With MGGAC, we obtain for AlCuAgPt [Pmmm, orthorhombic] a density of states within about 0.2 eV of the Fermi level of 0.350 states/eV per atom and a mean Fermi velocity of 7.583 10⁵ m/s.
Calculations on Mo₂TaS₄ [C2/m, monoclinic] with r2SCAN yield a mean distance from the Ta site to its 6 nearest neighbours of 2.491 Å.